RPA, on RPBE's structures gives the (111) surface of tetragonal intermetallic Pt2CuGa (P4/mmm, #123) (sites: 1) an adsorption energy of H in the RPA of -0.58 eV, an adsorption energy of S in the RPA of -1.19 eV and an adsorption energy of H less that of S in the RPA of 0.61 eV.

RPA, on RPBE's structures gives the (001) surface of Ni3Pd (P4/nmm) (sites: 1) an adsorption energy of H in the RPA of -0.22 eV.

RPA, on RPBE's structures gives the (001) surface of tetragonal intermetallic RuPt (P4/nmm, #129) an adsorption energy of H in the RPA of -0.45 eV, an adsorption energy of CO in the RPA of -1.14 eV and an adsorption energy of H less that of CO in the RPA of 0.68 eV.